Simulation summary

At the EAM (force field) level, Co3AlNi4 (space group P2/m, #10) shows a shear modulus (Hill average) of 58.52 GPa, a Young's modulus (Hill average) of 155.3 GPa, a Poisson's ratio (Hill average) of 0.327, a longitudinal speed of sound in a polycrystal of 5.374 km/s, a transverse speed of sound in a polycrystal of 2.724 km/s and an elastic Debye temperature of 402.3 K.

At the SevenNet-0 (machine-learned potential) level, AgCuHgSnTe4 (space group I-4) shows a shear modulus (Hill average) of 8.74 GPa, a Young's modulus (Hill average) of 24.45 GPa, an elastic constant C11 of 49.27 GPa, an elastic constant C12 of 37.62 GPa, an elastic constant C13 of 36.25 GPa and an elastic constant C33 of 45.34 GPa.